DFT results

HSE06 + spin-orbit coupling run on ordered Mg0.25Hg0.25Zn0.5S (I-42m, #121), p-type transport finished: Seebeck coefficient at 600 K (doping 1e+18 per cm³) = 696 μV/K, Seebeck coefficient at 600 K (doping 1e+19 per cm³) = 498 μV/K, Seebeck coefficient at 600 K (doping 1e+20 per cm³) = 305 μV/K, Seebeck coefficient at 600 K (doping 1e+21 per cm³) = 140 μV/K
r²SCAN + spin-orbit coupling run on Heusler Ru2TiSi, p-type transport (remark: The undoped crystal's own electrons and holes change the coefficient by 10 μV/K or more up to 10¹⁹ per cm³ at 300 K, up to 10¹⁹ at 600 K and up to 10²⁰ at 900 K, and the second set's often at heavier doping and lower temperature too. Those values hang on the gap, and on giving electrons and holes the same relaxation time. HSE06 gives these bands a gap of 0.71 eV) finished: Seebeck coefficient at 600 K (doping 1e+18 per cm³) = 46 μV/K, Seebeck coefficient at 600 K (doping 1e+19 per cm³) = 95 μV/K, Seebeck coefficient at 600 K (doping 1e+20 per cm³) = 128 μV/K
r²SCAN + spin-orbit coupling run on Ag2TiO3 (C2/c, #15), p-type transport (remark: The holes are so heavy that they may hop rather than move in bands, which the calculation assumes) finished: Seebeck coefficient at 600 K (doping 1e+18 per cm³) = 788 μV/K, Seebeck coefficient at 600 K (doping 1e+19 per cm³) = 590 μV/K, Seebeck coefficient at 600 K (doping 1e+20 per cm³) = 392 μV/K, Seebeck coefficient at 600 K (doping 1e+21 per cm³) = 198 μV/K
r²SCAN + spin-orbit coupling run on Ba2Cu2HfS5 (C2/m, #12), conduction electrons (remark: The undoped crystal's own electrons and holes change the coefficient by 10 μV/K or more up to 10¹⁹ per cm³ at 600 K and up to 10¹⁹ at 900 K, and the second set's often at heavier doping and lower temperature too. Those values hang on the gap, and on giving electrons and holes the same relaxation time. r2SCAN usually makes a gap too narrow. HSE06 gives these bands a gap of 1.07 eV) finished: Seebeck coefficient at 600 K (doping 1e+18 per cm³) = -274 μV/K, Seebeck coefficient at 600 K (doping 1e+19 per cm³) = -356 μV/K, Seebeck coefficient at 600 K (doping 1e+20 per cm³) = -187 μV/K, Seebeck coefficient at 600 K (doping 1e+21 per cm³) = -53 μV/K
HSE06 + spin-orbit coupling run on Cs3CdCl5 (I4/mcm, #140), p-type transport (remark: The holes are so heavy that they may hop rather than move in bands, which the calculation assumes) finished: Seebeck coefficient at 600 K (doping 1e+18 per cm³) = 789 μV/K, Seebeck coefficient at 600 K (doping 1e+19 per cm³) = 590 μV/K, Seebeck coefficient at 600 K (doping 1e+20 per cm³) = 391 μV/K, Seebeck coefficient at 600 K (doping 1e+21 per cm³) = 188 μV/K
HSE06 + spin-orbit coupling run on ordered ZrTe0.5S1.5 (C2/m, #12), conduction electrons finished: Seebeck coefficient at 600 K (doping 1e+18 per cm³) = 129 μV/K, Seebeck coefficient at 600 K (doping 1e+19 per cm³) = -334 μV/K, Seebeck coefficient at 600 K (doping 1e+20 per cm³) = -292 μV/K, Seebeck coefficient at 600 K (doping 1e+21 per cm³) = -126 μV/K
HSE06 + spin-orbit coupling run on SrCuTaS4 (P21/m, #11), p-type transport finished: Seebeck coefficient at 600 K (doping 1e+18 per cm³) = 757 μV/K, Seebeck coefficient at 600 K (doping 1e+19 per cm³) = 559 μV/K, Seebeck coefficient at 600 K (doping 1e+20 per cm³) = 363 μV/K, Seebeck coefficient at 600 K (doping 1e+21 per cm³) = 181 μV/K
HSE06 + spin-orbit coupling run on Sr6HfO8 (Fm-3m, #225), conduction electrons finished: Seebeck coefficient at 600 K (doping 1e+18 per cm³) = -496 μV/K, Seebeck coefficient at 600 K (doping 1e+19 per cm³) = -300 μV/K, Seebeck coefficient at 600 K (doping 1e+20 per cm³) = -133 μV/K, Seebeck coefficient at 600 K (doping 1e+21 per cm³) = -82 μV/K
r²SCAN + spin-orbit coupling run on BaZn(CO3)2 (R-3, #148), conduction electrons finished: Seebeck coefficient at 600 K (doping 1e+18 per cm³) = -562 μV/K, Seebeck coefficient at 600 K (doping 1e+19 per cm³) = -365 μV/K, Seebeck coefficient at 600 K (doping 1e+20 per cm³) = -179 μV/K, Seebeck coefficient at 600 K (doping 1e+21 per cm³) = -54 μV/K
r²SCAN + spin-orbit coupling run on RbY(SeO3)Cl2 (P-1), electrons (remark: The electrons are so heavy that they may hop rather than move in bands, which the calculation assumes) finished: Seebeck coefficient at 600 K (doping 1e+18 per cm³) = -796 μV/K, Seebeck coefficient at 600 K (doping 1e+19 per cm³) = -597 μV/K, Seebeck coefficient at 600 K (doping 1e+20 per cm³) = -398 μV/K, Seebeck coefficient at 600 K (doping 1e+21 per cm³) = -196 μV/K
HSE06 + spin-orbit coupling run on Sr3P4 (Fdd2, #43), p-type transport finished: Seebeck coefficient at 600 K (doping 1e+18 per cm³) = 737 μV/K, Seebeck coefficient at 600 K (doping 1e+19 per cm³) = 539 μV/K, Seebeck coefficient at 600 K (doping 1e+20 per cm³) = 340 μV/K, Seebeck coefficient at 600 K (doping 1e+21 per cm³) = 142 μV/K
r²SCAN + spin-orbit coupling run on Ca2PtSnO6 (P21/c, #14), conduction electrons finished: Seebeck coefficient at 600 K (doping 1e+18 per cm³) = -722 μV/K, Seebeck coefficient at 600 K (doping 1e+19 per cm³) = -524 μV/K, Seebeck coefficient at 600 K (doping 1e+20 per cm³) = -327 μV/K, Seebeck coefficient at 600 K (doping 1e+21 per cm³) = -144 μV/K